First-principles data

## (110) tetragonal SnInAu2Ba surface (space group P4/nmm), 9.8 Å thick film
WC results
remark: doubtful: it includes the strain energy of another functional's geometry
surface formation energy: 0.81 J/m^2

## AlB2-type CrB2, chromium-site aluminum, 25% Al doping
DFT-PBEsol results
electronic density of states near the Fermi level (within about 0.4 eV): 0.513 states/eV per atom
spin polarization P close to the Fermi level: 27.84 %
total spin magnetic moment of the cell: 2.712 μ_B
max. atomic spin moment ms: 0.901 μ_B